{"formula": "amorphous InGaZnO4 generated with a cooling rate of 270 K/ps", "case": "O atom (neighbours Ga at 1.89 Å (which has 4 O), Zn at 2.00 Å (3 O), In at 2.10 Å (6 O); 3.55 Å from the defect) at an O vacancy holding one H (charge -1; as H on metal; the missing O was bonded to 2 In and 2 Zn; nearest metals Zn at 1.8 Å, In at 2.1 Å, Zn at 2.1 Å, In at 2.4 Å and Ga at 3.3 Å)", "xc": "r2SCAN", "remark": "not checked against measurements; a learned potential made the glass; it may ionize in a larger cell; metals trap two of the electrons, and in HSE06 such forms are almost never as stable as charge +1; without the cell's charged background, about 0.2 eV higher per unit of positive charge; with the core hole its sign may differ", "O 1s binding energy shift without final-state effects, relative to the O average in the defect-free film [eV]": -0.69, "initial-state O 1s core-level shift (CLS) from the same atom's binding energy in the pristine structure [eV]": -0.52}